1. InGaZnO4 in the amorphous state, In atom (neighbours O at 2.10, 2.11, 2.12, 2.14, 2.15 and 2.51 Å; nearest metal Zn at 3.09 Å; 3.1 Å from the defect) at interstitial H (charge +1; as a hydroxyl; nearest metals In at 2.5 Å, In at 2.7 Å, Ga at 2.7 Å, Ga at 2.9 Å and In at 3.1 Å): LAK on r2SCAN geometries (remark: such values missed their lab check, which had only other elements; a learned potential made the glass) ¹¹⁵In NMR quadrupolar coupling parameter C_Q 254 MHz, electric field gradient asymmetry parameter 0.26
2. complex between the products SiCl2(OCH3)(CH2CH2CH3) and SiCl(OSiH3)3 of the gas-phase reaction of SiCl3(CH2CH2CH3) with Si(OCH3)(OSiH3)3, singlet; second reactant: a molecular model of a methoxy group; surface modeled: silica: PBE0-D3(BJ)//ωB97X-D3(BJ) (remark: not checked against measurements) H − H(separated reactants) at 298 K -33.8 kJ mol⁻¹
3. TaC (No. 225), tungsten atom occupying a tantalum lattice site, chemical potentials bounded by the elemental phases or spontaneous vacancy formation, competing compounds not considered: PBEsol on r2SCAN geometries (remark: not checked against measurements) E_sol(W), Ta-rich, μ_W = E_bulk(W) 0.80 eV, E_sol(W), C-rich, μ_W = E_bulk(W) 0.37 eV
4. gaseous GaH3(NHMe2), name: (dimethylamine)trihydridogallium: ωB97X-D3(BJ) distance from central Ga to ligand H 1.584 angstrom, gallium–nitrogen distance 2.122 angstrom, angle between two Ga–H bonds 118 degrees, H-Ga-N bond angle (min.) 98 degrees, θ_max(H–Ga–N) 99 degrees
5. gas-phase dissociation SiCl3(NEtMe)⁺ → SiCl3 + NEtMe⁺ (rearranged): ωB97M-V//ωB97X-D3(BJ) (remark: not checked against measurements) D(0 K) 0.94 eV
6. wurtzite AlN (P63mc), Si on N's site, net spin 1 μB at charge 0 and 0 μB at charge -1: r2SCAN + one-dimensional multiphonon theory with HSE06 coupling (remark: from an extrapolated curve; other routes probably dominate; such values missed their lab check badly, and real capture can be far faster) hole capture cross-section σp at 300 K via direct multiphonon emission, defect charge q = -1 before capture 4.4e-23 cm²
7. pair of neutral Ti and Kr atoms in vacuum, lowest-energy state found, zero impact parameter, as a function of c.m. collision energy: scalar-relativistic CCSD(T) (remark: not checked against measurements) minimum approach distance at an energy of 1 eV 2.389 angstrom, minimum approach distance at an energy of 3 eV 2.031 angstrom, minimum approach distance at an energy of 10 eV 1.694 angstrom, minimum approach distance at an energy of 30 eV 1.390 angstrom, minimum approach distance at an energy of 100 eV 1.069 angstrom, minimum approach distance at an energy of 300 eV 0.809 angstrom
8. vacant O site with 2 N occupying 2 adjacent O sites, near the amorphous Al2O3/amorphous InGaZn4O7 interface, 0.1 Å deep in a-Al2O3, measured from interface 1: DFT-r2SCAN (remark: one site in one model; a metastable level in HSE06; the defect moves or rebonds away from this site; includes a wider rearrangement of the stack; the same calculation in HSE06 missed its lab check) +3/+2 CTL referenced to the VBM of amorphous InGaZn4O7 1.14 eV, +1/0 CTL referenced to the VBM of amorphous InGaZn4O7 0.64 eV
9. reaction C2* → 2 C* on Si/Ti-terminated C54-TiSi2(131) (axes a < b < c): harmonic transition-state theory on RPBE//rev-vdW-DF2 (remark: the saddle has no imaginary mode on a rigid slab; the surface itself rearranges; a much lower path may exist) log10 k_fwd (s⁻¹) at 200 °C -5.1, log10 k_fwd (s⁻¹) at 300 °C -1.9, log10 k_fwd (s⁻¹) at 400 °C 0.4
10. C (No. 227), aluminum substitutional, spin-polarized, total moment 1 μB at charge state 0 and 0 μB at charge state -1: HISS (remark: such barriers missed their lab check, and real ones can be far lower) Marcus activation energy for hole capture by the defect in charge state -1 0.54 eV
11. hydroxylated (101) face of α-cristobalite SiO2 with 4.9 OH nm⁻² present as single silanols, band of the antisymmetric Mo-Cl stretch of Cl bonded to Mo (one mode per cell) at the reacting site before the step O-MoCl4* + H2O → O-MoCl3(OH)* + HCl (earlier: MoCl5 binds at O-H and loses Cl as HCl), computational cell 1.6 nm² in area: rev-vdW-DF2 mean bond length ⟨r⟩ of the stretching bonds 2.253 angstrom
12. layered hexagonal (held flat) Al0.75Sc0.25N with Ti on 18.8% of the cation sites and compensating vacancies on 6.25% of the cation sites, stress-free, one quasi-random Al24Sc12Ti9N48 cell: r2SCAN+rVV10 volume per cation 21.86 Å^3, c/a lattice parameter ratio 1.250
13. substitutional Ge on the Sn site in freestanding 1T-SnSe2 monolayer: rev-vdW-DF2 (remark: depends on the cell's size; one charge is never the lowest in HSE06 (negative U); such values missed their lab check) charge-state transition level (0/+) referenced to the VBM -0.34 eV, donor ionization energy (0/+) 1.05 eV, Fermi-level position of the +1/0 charge-state transition, with the vacuum level as zero -6.51 eV
14. clean TiN(100) surface, RuO4 adsorbed on a full inhibitor layer of butanal (bound by butanal → C4H7O* + ½ H2; 5.6 per nm²), 1.78 nm² of surface per supercell: optB88-vdW//r2SCAN+rVV10 (remark: not checked against measurements; the adsorbed precursor is ionized, so this holds only at about one per cell) molecular E_ads, negative for exothermic adsorption -1.11 eV
15. fluorinated m-ZrO2(-111) with 18.0 F/nm², reaction ZrI4* → Zr vacancy + ZrI4(g) at a top Zr atom (originally bonded to already come out onto the surface, 6.4 Å from its site, and has 6 F), rebuilt surface geometry, in-plane cell area 1.33 nm²: rev-vdW-DF2//r2SCAN+rVV10 (remark: not checked against measurements; a state may be metastable; includes a rearrangement of the surface; the surface has many rebuilt forms, and lower ones may exist; the surface is metastable, as it has a lower form) desorption energy of the volatile etch product 1.66 eV
16. the product complex of the gas-phase protolysis MoCp(CO)2(NO) + HI → MoI(CO)2(NO) + CpH, singlet: ωB97M-V//ωB97X-D3(BJ) (remark: not checked against measurements) H − H(separated reactants) at 298 K 17.8 kJ mol⁻¹